* CmS₂ (space group P2₁/m), +0.8% uniaxial strain parallel to [001]: PBEsol longest distance from Cm to its first shell of neighbours 2.906 Å, mean transverse strain -0.153 %